Computed values

Ga2SbS4 (space group I4/m) by MACE-MPA-0 (machine-learned potential) => formation energy -0.45 eV atom⁻¹
MgLaAgP2 (space group P3m1) by hybrid DFT (HSE06) => calculated lowest direct band-gap energy E_dir 2.070 eV
TiTa2Nb2 (space group C2/m) by mBEEF => formation energy 0.02 eV atom⁻¹
In2SiGeO6 (space group P31m) by DFT (r2SCAN) => formation energy -1.92 eV atom⁻¹
Al6As5Sb (space group C222) by DFT (r2SCAN) => unit cell dimension a 5.763 Å, b 17.27 Å, unit-cell parameter c 5.763 Å, ρ 3.812 g cm⁻³, average nearest-neighbor distance 2.479 Å, shortest As–X distance (X in the first shell) 2.463 Å
AgTlSnCl5F (space group P1) by DFT-PBEsol => shear sound speed (polycrystalline) 1.018 km/s, Debye temperature from elastic constants 113.3 K
I4Br3F (space group Imm2) by PBEsol+D3 (remark: doubtful: it relaxed to a cell whose proportions differ from the given one's by over 8%) => electron effective mass m* 0.35 m0
nickel tin oxide (Ni2SnO4) (space group Fd-3m), at the lattice parameters of Ni2GeO4 by DFT (r2SCAN) => calculated Eg 0.65 eV
SnHf2SiO8 (space group P2/m) by SCAN (remark: doubtful: it includes the strain energy of another functional's geometry) => formation energy -3.04 eV atom⁻¹
Y3CoAl3Sn2 intermetallic (space group P-62m) by HSE12s => calculated Eg 0.00 eV
Ti6CoCuRh4 (space group I4/mmm) by BEEF-vdW => volume per atom 14.8 Å³/atom
Cu2In4SbPTe4 (space group C222) by hybrid DFT (HSE06) => volume per atom 30.4 Å³/atom
Ba4P2S (space group Cmce) by r2SCAN+D3(BJ)-ATM => reciprocal of the direction-averaged inverse hole effective mass 0.598 m0, highest Γ-point phonon frequency of the simulation cell 299.2 cm^-1
yttrium hafnium nitride (YHfN2) (space group R-3m) by r2SCAN+D3(BJ)-ATM => volume per atom 12.8 Å³/atom
PbCdSSe (space group C2/m) by DFT (r2SCAN) => mean distance d_avg of the 6 nearest atoms from the Cd site 2.821 Å
Ba2Ga3Si3In2 (space group C2) by hybrid DFT (HSE06) (remark: doubtful: it includes the strain energy of another functional's geometry) => mixing energy relative to BaGa3In and BaSi3In in the I4mm structure 20.37 meV atom⁻¹
Cs2Ag2HfSe2S2 (space group C2) by hybrid DFT (HSE06) => mean separation ⟨d⟩ between selenium and its 3 closest neighbors 2.657 Å, mean separation ⟨d⟩ between sulfur and its 3 closest neighbors 2.541 Å
Mg2Y3Hf intermetallic (space group P4/mmm) by DFT (r2SCAN) => volume per atom 27.6 Å³/atom
barium calcium silver arsenide (BaCaAg2As2) (space group P-3m1) by hybrid DFT (HSE06) => volume per atom 25.0 Å³/atom
Pb2ZnSSe2 (space group P-3m1) by hybrid DFT (HSE06) => calculated lowest direct band-gap energy E_dir 0.791 eV
Hg2STe (space group P-4m2), +2% biaxial strain in the (001) plane by DFT-PBEsol => E_strained − E_unstrained 2.946 meV atom⁻¹, average in-plane normal stress (+ tensile, − compressive) 0.786 GPa
rubidium barium arsenide (RbBaAs) (space group F-43m) by RPA@r2SCAN => formation energy -0.86 eV atom⁻¹
Ge5SiN8 (space group F-43m), +1.5% biaxial strain in the (111) plane by PET-OMat-S (machine-learned potential) => Tr(κL)/3 at 300 K 25.78 W/mK, κL perpendicular to c at 300 K 25.29 W/mK, c-axis lattice thermal conductivity at 300 K 26.75 W/mK, directionally averaged lattice thermal conductivity at 300 K without isotope scattering 27.00 W/mK
CaRhNiGe2 (space group I-4m2) by SevenNet-l3i5 (machine-learned potential) => G_VRH 29.65 GPa, VRH Young's modulus 79.76 GPa, elastic modulus C11 123.0 GPa, elastic modulus C12 60.47 GPa, elastic modulus C13 70.43 GPa, elastic modulus C33 124.1 GPa
barium strontium ruthenium oxide (Ba2SrRuO6) (space group I4/m), -1% isotropic strain within the (001) plane by vdW-DF2 (remark: not the ground state) => magnetization M 0.20 μ_B/atom
GaAl3PSb3 (space group R3m) by PET-MAD-S 1.6 (machine-learned potential) => incompressibility 54 GPa
Mg6Bi2N (space group Fm-3m) by rev-vdW-DF2 => DOS near EF (about ±0.2 eV) 0.320 states/eV per atom
Sn2ZnSSe2 (space group P3m1) by TM (remark: doubtful: it includes the strain energy of another functional's geometry) => formation energy -0.38 eV atom⁻¹
magnesium cadmium zinc telluride (Mg2CdZnTe4) (space group I-4) by PET-OMAD-S (machine-learned potential) (remark: without LO-TO splitting) => ω_max(Γ) 256 cm^-1
HfS2 (space group C2/m) by HSE06+D3(BJ) => calculated Eg 1.51 eV; vs measured: HfS2 (P-3m1): band gap = 1.96 eV (indirect)
Al5AsSb4 (space group Imm2) by PBEsol+D3(BJ) (remark: doubtful: it includes the strain energy of another functional's geometry) => formation energy -0.08 eV atom⁻¹
lanthanum copper oxide (LaCuO3) (space group Ama2) by DFT (LDA) => formation energy -2.37 eV atom⁻¹